Simulation summary

With DFT (PBE), we obtain for Ge3ZrO8 (space group P-4m2, No. 115) a volume of 10.7 Å³ per atom.